Calculated properties

According to r2SCAN with HSE06 band edges, K substituting for Ba in Y2Ba2O5 (C2/m) has a free-to-bound emission linewidth at room temperature (electron capture in charge state 0) of 0.57 eV. According to r2SCAN with HSE06 band edges, Li substituting for Sr in Sr7ZrB6O18 (R-3) (site (0.04, 0.46, 0.32), multiplicity 18, Wyckoff letter f) (remark: further charges may be stable) has a free-to-bound emission linewidth at room temperature (electron capture in charge state 0) of 0.83 eV. At the r2SCAN with HSE06 band edges level, the Al vacancy in Al2ZnSe4 (I-4) (on the 2b lattice site at 0, 0, 0.5) shows a free-to-bound emission linewidth at room temperature (electron capture in charge state -2) of 0.34 eV. According to r2SCAN with HSE06 band edges, N on O's site in Y3InO6 (R-3) (site 18f at 0.03 0.21 0.4) has a free-to-bound emission linewidth at room temperature (electron capture in charge state 0) of 0.58 eV. According to r2SCAN with HSE06 band edges, the Sr vacancy in Sr3B2S6 (C2/c) (crystallographic site 4e, x/a = 0, y/b = 0.02, z/c = 0.25) has a free-to-bound emission linewidth at room temperature (electron capture in charge state -1) of 0.51 eV. According to r2SCAN+rVV10 with HSE06 band edges, an As antisite on the Cu site in CuAsO4 (C2/m) (remark: further charges may be stable) has a spectral width of the emission at room temperature (h⁺ capture, initial q = +1) of 0.48 eV. According to r2SCAN with HSE06 band edges, Li on Zn's site in K3Zn2F7 (I4/mmm) (remark: further charges may be stable) has a free-to-bound emission linewidth at room temperature (electron capture in charge state 0) of 0.80 eV. At the r2SCAN with HSE06 band edges level, a Hf interstitial in Hf2N2S (P-3m1) (remark: further charges may be stable) shows a free-to-bound emission linewidth at room temperature (electron capture in charge state +3) of 0.36 eV. According to r2SCAN with HSE06 band edges, Te on a lattice site in diamond (C) has a spectral width of the emission at room temperature (h⁺ capture, initial q = +1) of 0.54 eV. At the r2SCAN with HSE06 band edges level, F on S's site in olivine-type Mg2SiS4 (Pnma) (site 4c at 0.41 0.25 0.26) shows a spectral width of the emission at room temperature (h⁺ capture, initial q = -1) of 0.55 eV. According to r2SCAN with HSE06 band edges, Sb substituting for Sn in SnMgAg2S4 (P-42m) has a spectral width of the emission at room temperature (h⁺ capture, initial q = 0) of 0.34 eV. At the r2SCAN with HSE06 band edges level, an As antisite on the Ga site in chalcopyrite GaAs0.5P0.5 (I-42d) shows a free-to-bound emission linewidth at room temperature (electron capture in charge state +1) of 0.25 eV. According to r2SCAN+rVV10 with HSE06 band edges, O substituting for Se in antifluorite Na2Se has a free-to-bound emission linewidth at room temperature (electron capture in charge state +1) of 0.50 eV. According to r2SCAN+rVV10 with HSE06 band edges, S vacancy in GeS2 (P42/nmc) has a spectral width of the emission at room temperature (h⁺ capture, initial q = -1) of 0.32 eV. At the r2SCAN with HSE06 band edges level, a Zn antisite on the Ba site in Zn2BaSi2O7 (Cmcm) shows a free-to-bound emission linewidth at room temperature (electron capture in charge state +1) of 0.76 eV. According to r2SCAN with HSE06 band edges, a W antisite on the Sb site in WSb2O6 (P-1) (on the 2i (0.38, 0.92, 0.33) site) (remark: further charges may be stable) has a spectral width of the emission at room temperature (h⁺ capture, initial q = +2) of 0.61 eV.